Simulation summary

With SCAN, we obtain for tetragonal LuSi₂NbO₈ [I-4m2, #119] (-1.5% (001) biaxial strain) a theoretical energy band gap of 3.25 eV.

Calculations on a sheet of niobium diselenide (+1.2% in-plane biaxial strain) with SCAN yield a theoretical energy band gap of 0.00 eV.